Simulation summary

According to HSE06 + SOC, p-type transport in orthorhombic BaCaMgBi2 (Cmc2_1, #36) has a Seebeck coefficient at 600 K and a carrier concentration of 1e+18 cm⁻³ of 39 uV/K.